## HgAsP (R3m, No. 160)
HSE06 results
calculated Eg: 0.87 eV

## LiAgCeBr₆ (P3̄1c, No. 163)
r2SCAN+rVV10 results
VB1–VB2 splitting: 0.00 eV